DFT results

At the mBEEF level, a (100)-oriented surface of CsH3Na2 in Immm (8.2 Å thick film) (remark: doubtful: it includes the strain energy of another functional's geometry) shows a surface energy σ of 0.26 J m-2. According to PET-OMAD-S (machine-learned potential), the (110) surface of PdAuIn2 in P4/mmm (7.0 Å film) has a surface energy σ of 0.60 J m-2. At the HSE06 level, a (010)-oriented surface of AlGePt4Sc2 in Amm2 (5.3 Å thick film) (remark: doubtful: it includes the strain energy of another functional's geometry) shows a surface energy σ of 1.83 J m-2. At the r²SCAN+SOC level, a (11-20)-oriented surface of Be2Hf in P6/mmm (15.1 Å thick film) (remark: doubtful: it includes the strain energy of another functional's geometry) shows a surface energy σ of 2.73 J m-2. According to HSE06, the (001) surface of Ta5Ru6Pt in Immm (12.7 Å film) (remark: doubtful: it includes the strain energy of another functional's geometry) has a surface energy σ of 3.04 J m-2. According to r²SCAN+SOC, a (110)-oriented surface of Ag4AlLa5 in P4/mmm (10.6 Å thick film) (remark: doubtful: it includes the strain energy of another functional's geometry) has a surface energy σ of 0.83 J m-2. According to LDA, a (010)-oriented surface of Cu2GeS2Se2Zn in Pmn21 (13.2 Å thick film) (remark: doubtful: it includes the strain energy of another functional's geometry) has a surface energy σ of 0.32 J m-2. According to revTPSS, a (100)-oriented surface of AgO8ScTe2 in Cmmm (10.1 Å thick film) (remark: doubtful: it includes the strain energy of another functional's geometry) has a surface energy σ of 1.44 J m-2.